DFT results

At the r²SCAN+rVV10 level, the (01-2) surface of NiV9O15 in P-1 shows a surface energy of 1.61 J/m².